DFT results

1. CaAg2HgBr6 (space group R3): r2SCAN+rVV10 electron DOS mass mde 0.37 m₀, effective density of states at the conduction band edge at 300 K 5.6e+18 per cm³, energy separation to the next conduction band 2.05 eV, effective mass of holes 1.7 m₀, DOS effective mass m*_DOS (holes) 4.9 m₀, valence band effective density of states Nv at 300 K 2.8e+20 per cm³